amorphous mixed oxide of indium, gallium and zinc in the atomic proportions 1:1:2, Zn atom (bonded to 4 O at 1.90 to 2.07 Å), quenched structure 2, no defects; LAK on r2SCAN geometries (remark: such values missed their lab check; a learned potential made the glass); ⁶⁷Zn quadrupole coupling constant (C_Q): -19.8 MHz
amorphous InGaZnO₄ generated with a cooling rate of 3 K/ps, Zn atom (bonded to 5 O at 2.00 to 2.40 Å), quenched structure 5, no defects; r²SCAN (remark: such values missed their lab check; a learned potential made the glass); ⁶⁷Zn quadrupole coupling constant (C_Q): -22.1 MHz; electric-field-gradient (EFG) asymmetry η: 0.71
amorphous mixed oxide of indium, gallium and zinc in the atomic proportions 5:1:3, Zn atom (bonded to 4 O at 1.90 to 2.10 Å), quenched structure 3, no defects; LAK on r2SCAN geometries (remark: such values missed their lab check; a learned potential made the glass); ⁶⁷Zn quadrupole coupling constant (C_Q): 24.8 MHz
indium zinc oxide (amorphous, 1 In per 3 Zn), Zn atom (bonded to 4 O; 2.99 Å from the defect) at an O vacancy holding two H (charge +2; as one H on metal and a hydroxyl; the missing O was bonded to 1 In and 3 Zn; nearest metals Zn at 1.9 Å, Zn at 1.9 Å, In at 2.4 Å, Zn at 2.5 Å and Zn at 3.0 Å); HSE06 on r2SCAN geometries (remark: such values missed their lab check; a learned potential made the glass); ⁶⁷Zn quadrupole coupling constant (C_Q): -22.6 MHz
amorphous In-Ga-Zn oxide (In:Ga:Zn = 5:1:6), Zn atom (bonded to 4 O; 3.81 Å from the defect) at an O vacancy (charge +2; the missing O was bonded to 4 In; nearest metals In at 1.7 Å, In at 2.1 Å, In at 2.3 Å, In at 2.5 Å and Zn at 3.2 Å); HSE06 on r2SCAN geometries (remark: such values missed their lab check; a learned potential made the glass; includes a lasting rearrangement of the glass); ⁶⁷Zn quadrupole coupling constant (C_Q): -33.0 MHz
gallium zinc oxide (amorphous, 1 Ga per 2 Zn), Zn atom (bonded to 4 O; 3.42 Å from the defect) at an O vacancy holding one H (charge +1; as H on metal; the missing O was bonded to 1 Ga and 3 Zn; nearest metals Ga at 1.8 Å, Zn at 1.9 Å, Zn at 2.4 Å, Zn at 3.0 Å and Zn at 3.2 Å); LAK on r2SCAN geometries (remark: such values missed their lab check; a learned potential made the glass); ⁶⁷Zn quadrupole coupling constant (C_Q): 41.7 MHz
amorphous mixed oxide of indium, gallium and zinc in the atomic proportions 1:1:4, Zn atom (bonded to 4 O at 1.89 to 2.19 Å), quenched structure 3, no defects; LAK on r2SCAN geometries (remark: such values missed their lab check; a learned potential made the glass; the sign means little, as η is near 1); ⁶⁷Zn quadrupole coupling constant (C_Q): 16.1 MHz
amorphous mixed oxide of indium, gallium and zinc in the atomic proportions 2:1:1, Zn atom (bonded to 4 O; 3.53 Å from the defect) at an O vacancy holding one H (charge +1; as H on metal; the missing O was bonded to 1 In, 1 Ga and 2 Zn; nearest metals In at 1.9 Å, Zn at 2.0 Å, Zn at 2.1 Å, Ga at 2.2 Å and Ga at 3.6 Å); HSE06 on r2SCAN geometries (remark: such values missed their lab check; a learned potential made the glass); ⁶⁷Zn quadrupole coupling constant (C_Q): 24.7 MHz
indium zinc oxide (amorphous, 1 In per 5 Zn), Zn atom (bonded to 4 O; 3.02 Å from the defect) at an O vacancy (charge 0; the missing O was bonded to 4 Zn; nearest metals Zn at 1.7 Å, Zn at 1.9 Å, Zn at 2.1 Å, Zn at 2.8 Å and Zn at 2.9 Å); LAK on r2SCAN geometries (remark: such values missed their lab check; a learned potential made the glass; it may ionize in a larger cell); ⁶⁷Zn quadrupole coupling constant (C_Q): 12.5 MHz
gallium zinc oxide (amorphous, 2 Ga per 1 Zn), Zn atom (bonded to 4 O; 3.58 Å from the defect) at an O vacancy (charge 0; the missing O was bonded to 2 Ga and 2 Zn; nearest metals Ga at 1.4 Å, Ga at 1.6 Å, Zn at 2.1 Å, Zn at 2.6 Å and Ga at 3.4 Å); LAK on r2SCAN geometries (remark: such values missed their lab check; a learned potential made the glass); ⁶⁷Zn quadrupole coupling constant (C_Q): 29.9 MHz
amorphous In-Ga-Zn oxide (In:Ga:Zn = 2:2:1), Zn atom (bonded to 4 O at 1.93 to 2.11 Å), defect-free, quenched sample 6; r2SCAN with semicore states (remark: such values missed their lab check; a learned potential made the glass); ⁶⁷Zn quadrupole coupling constant (C_Q): 26.4 MHz
indium zinc oxide (amorphous, 1 In per 1 Zn), Zn atom (bonded to 4 O; 2.39 Å from the defect) at interstitial H (charge -1; as a hydroxyl; nearest metals Zn at 2.4 Å, Zn at 2.6 Å, Zn at 2.7 Å, Zn at 2.7 Å and Zn at 2.9 Å); HSE06 on r2SCAN geometries (remark: such values missed their lab check; a learned potential made the glass; it may ionize in a larger cell; metals trap two of the electrons, and in HSE06 such forms are almost never as stable as charge +1; includes a lasting rearrangement of the glass); ⁶⁷Zn quadrupole coupling constant (C_Q): 18.0 MHz
amorphous In-Ga-Zn oxide (In:Ga:Zn = 1:3:6), Zn atom (bonded to 4 O; 3.59 Å from the defect) at an O vacancy (charge 0; the missing O was bonded to 1 In, 2 Ga and 1 Zn; nearest metals Ga at 1.6 Å, Ga at 1.7 Å, Zn at 1.8 Å, In at 2.8 Å and Ga at 3.2 Å); LAK on r2SCAN geometries (remark: such values missed their lab check; a learned potential made the glass); ⁶⁷Zn quadrupole coupling constant (C_Q): 50.3 MHz
amorphous mixed oxide of indium, gallium and zinc in the atomic proportions 1:2:1, Zn atom (bonded to 3 O and 1 H; to 4 O without the defect; 1.71 Å from the defect) at an O vacancy holding two H (charge +2; as one H on metal and a hydroxyl; the missing O was bonded to 1 Ga and 3 Zn; nearest metals Zn at 1.8 Å, Zn at 1.9 Å, Zn at 2.1 Å, Ga at 2.4 Å and In at 3.4 Å); HSE06 on r2SCAN geometries (remark: such values missed their lab check; a learned potential made the glass); ⁶⁷Zn quadrupole coupling constant (C_Q): 27.2 MHz
amorphous mixed oxide of indium, gallium and zinc in the atomic proportions 1:3:2, Zn atom (bonded to 4 O; 2.45 Å from the defect) at interstitial H (charge +1; as a hydroxyl; nearest metals Ga at 2.4 Å, Zn at 2.5 Å, Ga at 2.9 Å, In at 3.0 Å and In at 3.0 Å); HSE06 on r2SCAN geometries (remark: such values missed their lab check; a learned potential made the glass; the sign means little, as η is near 1); ⁶⁷Zn quadrupole coupling constant (C_Q): -10.4 MHz
amorphous mixed oxide of indium, gallium and zinc in the atomic proportions 2:1:3, Zn atom (bonded to 4 O at 1.91 to 2.22 Å), quenched structure 2, no defects; HSE06 on r2SCAN geometries (remark: such values missed their lab check; a learned potential made the glass); ⁶⁷Zn quadrupole coupling constant (C_Q): 30.5 MHz
amorphous mixed oxide of indium, gallium and zinc in the atomic proportions 3:2:1, Zn atom (bonded to 4 O at 1.95 to 2.12 Å), quenched structure 1, no defects; r2SCAN with semicore states (remark: such values missed their lab check; a learned potential made the glass); ⁶⁷Zn quadrupole coupling constant (C_Q): 20.5 MHz
gallium zinc oxide (amorphous, 1 Ga per 1 Zn), Zn atom (bonded to 4 O; 3.69 Å from the defect) at an O vacancy holding one H (charge +1; as H on metal; the missing O was bonded to 3 Ga; nearest metals Ga at 1.7 Å, Ga at 2.0 Å, Ga at 2.7 Å, Zn at 3.2 Å and Zn at 3.2 Å); LAK on r2SCAN geometries (remark: such values missed their lab check; a learned potential made the glass); ⁶⁷Zn quadrupole coupling constant (C_Q): 15.7 MHz
gallium zinc oxide (amorphous, 1 Ga per 5 Zn), Zn atom (bonded to 5 O; 3.73 Å from the defect) at an O vacancy (charge 0; the missing O was bonded to 1 Ga and 2 Zn; nearest metals Ga at 1.6 Å, Zn at 1.7 Å, Zn at 2.4 Å, Zn at 2.8 Å and Zn at 2.8 Å); r²SCAN (remark: such values missed their lab check; a learned potential made the glass); ⁶⁷Zn quadrupole coupling constant (C_Q): 19.0 MHz; electric-field-gradient (EFG) asymmetry η: 0.61